Simulation summary

HSE06 on r2SCAN geometries gives an In atom (bonded to 5 O; to 6 O without the defect; 3.70 Å from the defect) at interstitial H (charge -1; as a hydroxyl; nearest metals Ga at 2.2 Å, Zn at 2.3 Å, Ga at 2.7 Å, Ga at 2.7 Å and In at 3.0 Å) in amorphous InGaZnO4 (remark: such values missed their lab check, which had only other elements; a learned potential made the glass; metals trap two of the electrons, and in HSE06 such forms are almost never as stable as charge +1) a C_Q (e²qQ/h) of ¹¹⁵In of 280 MHz.